Simulation summary

HgCd$_{6}$S$_{3}$Te$_{4}$ (#160) / Stillinger-Weber (force field) / isotropic shear modulus μ (Hill approximation): 23.63 GPa / modulus of elasticity (Hill average): 60.85 GPa / c$_{11}$: 78.42 GPa / c$_{12}$: 30.96 GPa / c$_{13}$: 30.49 GPa / c$_{33}$: 89.91 GPa